Simulation summary

LDA gives neutral Te_{Sb} in YGe2SbTe5 (space group P3m1) (36-atom host supercell, chemical potentials taken from the elemental phases) (remark: doubtful: it includes the strain energy of another functional's geometry) an E_form of 1.07 eV.
r2SCAN predicts that neutral Te_{Sb} (site 3 of 3) in BiSbTe2 (space group P3m1) (36-atom host supercell, chemical potentials taken from the elemental phases) (remark: doubtful: it includes the strain energy of another functional's geometry) has an E_form of 0.08 eV.
MACE-MPA-0 (machine-learned potential) gives a neutral Sb-on-Al antisite (site 4 of 4) in GaAl2Sb3 (space group P3m1) (36-atom cell, from the pure elements) an E_form of 1.08 eV.
r2SCAN gives neutral V_{Ge} in GePb2 (space group I-4m2) (Pb-rich environment, 30 atoms per supercell) an E_form of 0.67 eV.
PBE predicts that neutral Te_{i} in ordered HgSe0.5Te0.5 (space group R3m) (28-atom host supercell, chemical potentials taken from the elemental phases) (remark: doubtful: it includes the strain energy of another functional's geometry) has an E_form of 1.77 eV.
PET-OMat-S (machine-learned potential) gives neutral Be_{Co} in B2 CoBe (Co-rich environment, 32 atoms per supercell) an E_form of 0.49 eV.
PBE predicts that neutral V_{Bi} (site 2 of 2) in a sheet of GeBi2Te4 (+1% equibiaxial in-plane strain on a 28-atom cell, with the pure elements as reservoirs) (remark: doubtful: it includes the strain energy of another functional's geometry) has an E_form of 1.91 eV.
PBE+D3(BJ) predicts that a neutral S-on-Mo antisite (site 1 of 2) in TiMo2PtS8 (space group P3m1) (36-atom cell, from the pure elements) has an E_form of 5.83 eV.
PET-MAD-S 1.6 (machine-learned potential) predicts that neutral Pt_{i} in Pt4MoZrSi6 (space group Pm) (24-atom host supercell, chemical potentials taken from the elemental phases) has an E_form of 1.72 eV.
PBE gives a neutral Ti vacancy in TiSiC2 (space group R3m) (28-atom cell, from the pure elements) an E_form of 7.36 eV.
PET-OMat-S (machine-learned potential) predicts that a neutral Ti vacancy in D019 Ti3Ga (space group P63/mmc) (24-atom cell, Ti-rich) has an E_form of 1.73 eV.
PBEsol gives neutral V_{O} (site 2 of 4) in NbGaO4 (space group Pmc21) (24-atom host supercell, chemical potentials taken from the elemental phases) an E_form of 5.78 eV.
SevenNet-l3i5 (machine-learned potential) gives neutral O_{i} in NbTaC (space group P3m1) (27-atom host supercell, chemical potentials taken from the elemental phases) an E_form of -2.59 eV.
PBE predicts that a neutral Pb vacancy in Ti2CdPb (space group I4/mmm) (32-atom cell, from the pure elements) has an E_form of 1.59 eV.
LDA gives neutral In_{Al} (site 1 of 3) in ordered In0.4Al0.6Sb (space group P1) (30-atom host supercell, chemical potentials taken from the elemental phases) (remark: doubtful: it includes the strain energy of another functional's geometry) an E_form of -0.06 eV.
rev-vdW-DF2 predicts that neutral H_{i} in GaBNSb (space group R3m) (28-atom host supercell, chemical potentials taken from the elemental phases) has an E_form of 0.62 eV.
r2SCAN predicts that neutral As_{Ga} in CuAu-ordered GaP0.5As0.5 (32-atom host supercell, chemical potentials taken from the elemental phases) has an E_form of 2.65 eV.
LDA predicts that neutral In_{i} in ordered Ga0.5In0.5N (space group P3m1) (36-atom host supercell, chemical potentials taken from the elemental phases) (remark: doubtful: it includes the strain energy of another functional's geometry) has an E_form of 6.61 eV.
r2SCAN gives neutral V_{O} (4-fold site) in ordered Hg0.5Zn0.5O (space group P3m1) (36-atom host supercell, chemical potentials taken from the elemental phases) an E_form of 2.49 eV.
PBE predicts that neutral H_{i} in CuW (space group P4/mmm) (Cu-rich environment, 32 atoms per supercell) has an E_form of 0.26 eV.
PBE+D3(BJ) predicts that neutral Bi_{Pd} in tetragonal PdBi2 (Pd-rich environment, 27 atoms per supercell) has an E_form of 2.67 eV.
MACE-MPA-0 (machine-learned potential) predicts that neutral Ge_{Si} (site 2 of 9) in ordered Ge0.1Si0.9 (space group Cm) (Ge-rich environment, 30 atoms per supercell) has an E_form of 0.05 eV.
PBE predicts that neutral Li_{i} in Rb2Cs2Cl3Br (space group Pmm2) (biaxially strained by +0.8% in the (100) plane (tetragonal {110}), cell of 32 atoms, relative to the elemental phases) (remark: doubtful) has an E_form of 1.94 eV.
SevenNet-l3i5 (machine-learned potential) predicts that a neutral N vacancy in w-BN (space group P63mc) (48-atom cell, N-rich) has an E_form of 5.89 eV.
PBEsol gives neutral H_{i} in wurtzite ZnO (Zn-rich environment, 36 atoms per supercell) an E_form of 0.99 eV.
r2SCAN predicts that neutral V_{Zr} (site 2 of 3) in Zr4CN3 (space group P4/mmm) (referenced to the elemental phases, 32 atoms per supercell, biaxial ε_∥ = +2.4% in (001)) (remark: doubtful) has an E_form of 4.57 eV.
PBEsol gives neutral Zn_{Ti} in Ti3Zn2O8 (space group R-3m) (26-atom host supercell, chemical potentials taken from the elemental phases) an E_form of 8.31 eV.
PBE predicts that neutral V_{Mg} in ilmenite-type SnMgO3 (40-atom host supercell, chemical potentials taken from the elemental phases) (remark: doubtful: it includes the strain energy of another functional's geometry) has an E_form of 9.40 eV.
revPBE gives neutral Ba_{i} in Nb2SrBaO6 (space group Fm-3m) (30-atom host supercell, chemical potentials taken from the elemental phases) (remark: doubtful: it includes the strain energy of another functional's geometry) an E_form of 9.20 eV.
PBEsol gives neutral V_{N} (site 2 of 2) in beta-Si3N4 (N-rich environment, 28 atoms per supercell) (remark: doubtful: it includes the strain energy of another functional's geometry) an E_form of 5.73 eV.
PBE+D3(BJ) predicts that neutral V_{Cu} (site 2 of 2) in GaAlCu2S4 (space group I-4) (32-atom host supercell, chemical potentials taken from the elemental phases) (remark: doubtful: it includes the strain energy of another functional's geometry) has an E_form of 0.84 eV.
MACE-MPA-0 (machine-learned potential) gives neutral V_{Mg} (9-fold site) in MgAgY (space group P31m) (27-atom host supercell, chemical potentials taken from the elemental phases) an E_form of 0.82 eV.